First-principles data

| Formula | Space group | System | Functional | Remark | Result |
|---|---|---|---|---|---|
| V5Al2 | C2/m | (100) surface, 13.7 Å film | PET-OMat-S (machine-learned potential) | - | surface energy σ 2.4 J m-2 |
| Ba4Mg5La | P4/mmm | (110) surface, 5.9 Å film | r2SCAN+SOC | doubtful | near-Fermi-level density of states (DOS, window half-width ≈ 0.2 eV) 1.183 states/eV per atom |